DFT results

We ran DFT-PBEsol on the (110) surface of AgBi2F8 (C2/m) (10.5 Å slab) and found that its WF is 6.70 eV.
We ran AM05 on a substitutional vanadium impurity (12-fold site) in tungsten (Pm-3n) (sublattice concentration 1/32) and found that its average DOS within approximately ±0.4 eV of the Fermi level is 0.433 states/eV per atom.
When CdZn2O3 (I4/mmm) is calculated with DFT-r2SCAN, the mean atomic volume is 11.1 Å3/atom.
When the (11-20) surface of copper indium sulfide (R3m) (3.9 Å slab) is calculated with DFT-PBEsol, the γ_surf is 0.34 J m⁻².
When a (110) film of RuCuZn2 (about 8 Å thick, with Ag for the outermost Cu) is calculated with DFT-r2SCAN, the average DOS within approximately ±0.2 eV of the Fermi level is 0.473 states/eV per atom.
We ran DFT-PBEsol on a neutral N(i) center in ordered LaAgSi0.5Sn0.5 (P3m1) (24 atoms/cell) and found that its average DOS within approximately ±0.4 eV of the Fermi level is 0.365 states/eV per atom.
When FeCo4Ni2 (Cm) is calculated with PET-OMat-S (machine-learned potential), the mean atomic volume is 10.9 Å3/atom.
When a Co(Si) center in CrB-type zirconium monosilicide (sublattice concentration 1/12) is calculated with r2SCAN+rVV10, the average DOS within approximately ±0.4 eV of the Fermi level is 0.442 states/eV per atom.